Q: What does DFT (r2SCAN) give for Lu2(CN2)3 (space group R-3c)?
A: The modulus of rigidity is 27 GPa and the Young's modulus (Y) is 72 GPa.

Task: estimate the DFT (r2SCAN) result for BaMg3Ga2Ge2O10Cl2 (space group P-1).
Answer: modulus of rigidity 33 GPa and Young's modulus (Y) 87 GPa

Q: What does r2SCAN+U give for perovskite-type CdO$_{3}$V?
A: The modulus of rigidity is 93 GPa and the Young's modulus (Y) is 242 GPa.

Q: What does DFT (r2SCAN) give for Sc2Ni (space group Fd-3m)?
A: The modulus of rigidity is 31 GPa and the Young's modulus (Y) is 84 GPa.

Task: estimate the r2SCAN+rVV10 result for KAgSe (space group P63/mmc).
Answer: modulus of rigidity 20 GPa and Young's modulus (Y) 50 GPa

Task: estimate the DFT (r2SCAN) result for WPt2 (space group Immm).
Answer: modulus of rigidity 148 GPa and Young's modulus (Y) 384 GPa

Q: What does r2SCAN+rVV10 give for I$_{6}$LiMg$_{2}$Rb (space group P-31m)?
A: The modulus of rigidity is 8 GPa and the Young's modulus (Y) is 19 GPa.

Q: What does DFT (r2SCAN) give for BaHMo$_{3}$OS$_{3}$ (space group P2$_{1}$/m)?
A: The modulus of rigidity is 20 GPa and the Young's modulus (Y) is 50 GPa.

Task: estimate the DFT (r2SCAN) result for AgAl$_{2}$CuTe$_{4}$ (space group I-4).
Answer: modulus of rigidity 22 GPa and Young's modulus (Y) 57 GPa

Q: What does r2SCAN+rVV10 give for La$_{2}$O$_{7}$Th$_{2}$ (space group Fd-3m)?
A: The modulus of rigidity is 65 GPa and the Young's modulus (Y) is 168 GPa.

Task: estimate the DFT (r2SCAN) result for La$_{2}$MnO$_{6}$Ta (space group P2$_{1}$/c).
Answer: modulus of rigidity 58 GPa and Young's modulus (Y) 156 GPa

Q: What does r2SCAN+rVV10 give for BiF$_{3}$O$_{3}$Rh$_{2}$ (space group P31m)?
A: The modulus of rigidity is 34 GPa and the Young's modulus (Y) is 92 GPa.

Task: estimate the DFT (r2SCAN) result for Mg2RhV3O8 (space group R-3m).
Answer: modulus of rigidity 64 GPa and Young's modulus (Y) 172 GPa

Q: What does DFT (r2SCAN) give for LaNiO$_{3}$ (space group Pbcm)?
A: The modulus of rigidity is 53 GPa and the Young's modulus (Y) is 141 GPa.

Task: estimate the DFT (r2SCAN) result for N$_{8}$Nb$_{3}$Zr$_{5}$ (space group Im-3m).
Answer: modulus of rigidity 144 GPa and Young's modulus (Y) 370 GPa

Task: estimate the DFT (r2SCAN) result for HfIr$_{5}$Ti$_{2}$ (space group Amm2).
Answer: modulus of rigidity 124 GPa and Young's modulus (Y) 323 GPa